DFT results

At the mBEEF level, a neutral Al vacancy (site 2 of 2) in W2Al5 (P4/mbm) (42-atom cell) (remark: doubtful: a label or description may not fit the structure that was computed) shows a density of electronic states g(E) within roughly 0.4 eV on either side of the Fermi level of 0.453 states/eV per atom.
At the DFT-PBEsol level, Sn substituting for Si in Ti5GeSi2 (Fmmm) (1 in 8) shows a density of electronic states g(E) within roughly 0.4 eV on either side of the Fermi level of 0.989 states/eV per atom.